First-principles data

PBE run on γ′-Cu3Al finished: length of lattice vector a = 4.241 angstrom, unit-cell parameter b = 5.204 angstrom, unit cell dimension c = 4.543 angstrom, ρ = 7.208 g cm⁻³, average nearest-neighbor distance ⟨dNN⟩ = 2.595 angstrom, shortest Al–X distance (X in the first shell) = 2.599 angstrom